Computed values

| Compound | Space group | Case | Functional | Remark | Result |
|---|---|---|---|---|---|
| Nb2Ga3Si | Fddd | - | SevenNet-0 (machine-learned potential) | without LO-TO splitting | maximum zone-center phonon frequency (no LO-TO splitting) 300 cm^-1 |
| RuBi2O6 | C2/m | +0.8% biaxial strain in the (100) plane | PBEsol | - | average DOS within approximately ±0.4 eV of the Fermi level 0.345 states/eV per atom; strain-induced change in total energy 1.118 meV per atom; average in-plane stress (tensile positive) 1.939 GPa |